At the r2SCAN+rVV10 level, KLaPaS$_4$ (space group Imma, orthorhombic) shows a heat of formation of -2.00 eV per atom.
At the r²SCAN level, YIrAl (space group Pbcm) shows a R at λ = 450 nm of 47 %, a R at λ = 550 nm of 51 %, a R at λ = 633 nm of 53 % and a R at λ = 650 nm of 53 %.
According to r2SCAN+rVV10, RbGd2CuTe4 (space group Cmcm) has a largest local spin moment inside an integration sphere of 7.02 μ_B and a stabilization energy of the best altermagnetic state over the best competing magnetic state of -3.3 meV per magnetic atom.
According to r²SCAN, VRh$_5$Pt$_6$ (space group Immm, orthorhombic) has a saturation magnetization of 0.036 T and a spin polarisation P(E$_F$) of -3 %.